ωB97X-D3(BJ) gives the transition structure for gas-phase silyl-group transfer between Rh(CH₂CHCH₂)(CO)₂ and Si₂H₆ to form Rh(SiH₃)(CO)₂ and SiH₃CH₂CHCH₂ (singlet channel, step 2 out of 2) a Si-C internuclear distance for the bond formed in going from reactants to products of 2.25 Å and a Si–C Mayer BO (bond made in the reaction) of 0.55.
B3LYP-D4/C-PCM predicts that the second transition state in the aqueous cleavage of the Si-C bond of SiF3-CH3 (a cluster model of a low-k organosilicate) by HF (4 further explicit waters, etchant at 1 mol/L, associative path; at this point: Si-O forms, Si-C breaks and 2 H transfers) has a Si-C bond distance (bond to the leaving group) of 2.043 Å, an unsigned wavenumber of the imaginary mode of 1023 cm-1, a Si-O distance (forming bond) of 3.036 Å and an attack angle relative to the bond to the leaving group of 59 degrees.